{"formula": "Mn2IrAl", "sg": "I-4m2", "xc": "DFT-r2SCAN", "cell volume per atom [Å^3/atom]": 13.8}
{"formula": "ScNb3O6", "sg": "P-62m", "xc": "DFT-r2SCAN", "shear modulus [GPa]": 103, "elastic modulus (E) [GPa]": 259}
{"formula": "platinous oxide (PtO)", "sg": "Pmmm", "xc": "DFT-r2SCAN", "net spin moment [μB per atom]": 0.00}
{"formula": "Zr3Mn2GaN", "sg": "Fd-3m", "xc": "DFT-r2SCAN", "E_f [eV per atom]": -0.83}
{"formula": "Cu₄TaO₄", "sg": "P2₁/c", "xc": "DFT-r2SCAN", "E_f [eV per atom]": -1.31}
{"formula": "TcAu₂Tl₅", "sg": "P2₁/m", "xc": "DFT-r2SCAN", "E_f [eV per atom]": 0.02}
{"formula": "CoRu₅", "sg": "P6̄m2", "xc": "DFT-r2SCAN", "spin-spiral stabilization energy relative to the most stable collinear configuration [meV per magnetic atom]": 0.0, "turn angle per unit length of the magnetic spiral [° per nm]": 0, "spin-spiral turn angle between the closest neighbors that turn, measured from collinear alignment [°]": 0.00}
{"formula": "RbBaNiIrO₆", "sg": "R3̄m", "xc": "DFT-HSE06", "computed direct band gap [eV]": 1.90, "volumetric mass density [g/cm3]": 6.84, "E_hull (compound itself excluded from the hull) [meV per atom]": 43}
{"formula": "ilmenite silver metaantimonate", "sg": "R3̄", "xc": "r2SCANh", "net spin moment [μB per atom]": 0.00}
{"formula": "CaFeAlGe₂", "sg": "P3m1", "xc": "DFT-r2SCAN", "shear modulus [GPa]": 36, "elastic modulus (E) [GPa]": 91}
{"formula": "InAlSe2S", "sg": "P3m1", "xc": "r2SCAN+rVV10", "E_f [eV per atom]": -0.85}
{"formula": "Zr3N4", "sg": "Cmcm", "observed": "Zr3N4 (cubic (c-Zr3N4), I-43d): density 7.15 g/cm³", "xc": "DFT-r2SCAN", "volumetric mass density [g/cm3]": 6.38, "cohesive energy Ec [eV per atom]": 6.95}
{"formula": "KCoPO₄·H₂O", "sg": "Pc", "xc": "r2SCAN+U", "E_f [eV per atom]": -1.91}
{"formula": "Pd₃Cd", "sg": "P6₃/mmc", "xc": "DFT-r2SCAN", "cell volume per atom [Å^3/atom]": 15.9}
{"formula": "LiScTe₂", "sg": "R3̄m", "xc": "DFT-r2SCAN", "shear modulus [GPa]": 24, "elastic modulus (E) [GPa]": 58}
{"formula": "Y₃GeTaCl₅", "sg": "P2₁/m", "xc": "r2SCAN+rVV10", "cell volume per atom [Å^3/atom]": 23.8}